DFT results

Compound, Symmetry, Theory, Remark, ΔH_mix relative to YS (Fm-3m) and YSe (Fm-3m) [meV/atom]
ordered YSe0.5S0.5, P4/mmm, DFT (PBE), doubtful: it includes the strain energy of another functional's geometry, 24.30